Computed values

We ran PBEsol on the (110) surface plane of tetragonal Pt5Pd3 intermetallic in P4/mmm, #123 (slab thickness = 5.9 Å) and found that its work function is 5.53 eV.

When the (100) surface of MnNi5 in Cmmm (7.0 Å film) is calculated with PBEsol, the work function is 4.80 eV.

We ran LDA on Ni_{Li} in a sheet of LiH2N (x_Ni = 25%) (remark: doubtful) and found that its work function is 4.23 eV.

When the (110) surface of Ru2NiGeSi2 in P4/mmm (6.3 Å film) is calculated with r2SCAN, the work function is 4.89 eV.

When the (110) surface plane of monoclinic iridium nickel germanide Ir2NiGe4 in C2/m, #12 (slab thickness = 10.1 Å) is calculated with HSE06, the work function is 4.72 eV.

When a (110)-cut slab of GdCu intermetallic (≈12 Å thick, Cu → In substitution at the outermost Cu sites) is calculated with HSE06, the work function is 3.49 eV.

When the (001) surface plane of monoclinic V8Mo4Cr intermetallic in C2/m, #12 (slab thickness = 9.1 Å) is calculated with r2SCAN, the work function is 3.84 eV.

When a (100) film of BaAu3Ge (about 12 Å thick (on the ordered crystal's own axes)) is calculated with r2SCAN, the work function is 3.75 eV.

When a (110) film of MgTiCuIn (about 11 Å thick, with Sn for the outermost In) is calculated with HSE06 (remark: doubtful), the work function is 3.96 eV.

We ran r2SCAN+SOC on the (100) surface plane of tetragonal magnesium lanthanum rhodium silicide MgLaRhSi2 in I-4m2, #119 (slab thickness = 4.1 Å) and found that its work function is 2.92 eV.

When the (110) surface plane of tetragonal ordered Mg0.8Zn0.2In in P4/mmm, #123 (slab thickness = 8.9 Å) is calculated with LDA, the work function is 4.22 eV.

We ran PBEsol on the (101) surface plane of tetragonal Hf3RhCo2 intermetallic in P4/mmm, #123 (slab thickness = 11.9 Å) and found that its work function is 4.00 eV.